When the gas-phase dissociation EtSH⁺ → CH3CHSH + H⁺ (parent molecule: ethanethiol) is calculated with ωB97M-V//ωB97X-D3(BJ) (remark: not checked against measurements), the D(0 K) is 8.23 eV. When an interstitial Ge atom in amorphous hydrogenated silicon nitride, a-SiN:H, containing 20 at.% H (charge +4, Fermi level at mid-gap, mean over cells' lowest sites) is calculated with HSE06 on r2SCAN geometries (remark: not checked against measurements; the glass is a bond-switching model; the guest binds to a flaw of the glass in some cells), the incorporation energy relative to an isolated Ge atom is 4.29 eV. We ran PBEsol on HSE06 geometries on a Fe interstitial (Fe_i) in wurtzite gallium(III) nitride (charge +3, spin 5/2, about C3v symmetry, nucleus: Fe with 3 N at 1.94 Å and 6 Ga at 2.43 to 2.54 Å, part of the defect and with the most spin) (remark: transition-metal guests' couplings missed their lab check; the orbital term is left out, and may be large) and found that its ⁵⁷Fe isotropic HFC constant is -9.99 MHz and its axial component T of the ⁵⁷Fe hyperfine tensor (A∥ = a_iso + 2T) is -0.63 MHz. We ran r2SCAN+rVV10 on bare Cu(111) following fluorine adsorption, 4.6 × 10¹⁴ cm⁻² F added (0.66 nm² cell) and found that its average net Bader charge of F adatoms in fcc hollows, each bound to 3 Cu is -0.71 e and its average F-Cu bond length for added F at an fcc hollow site bonded to 3 Cu is 2.048 Å.